Crystal & Space group & Case & Functional & Calculated E$_{gap}$ [eV] \\
\hline
Sr2H2ClBr & P4mm & +4.5% shear strain between [110] and [001] & GW (G₀W₀@PBE) & 5.90 \\
ordered Sn$_{0.5}$Ge$_{0.5}$Se$_{0.5}$S$_{1.5}$ & P1 & uniaxial [001] strain of -1% & r2SCANh & 2.81 \\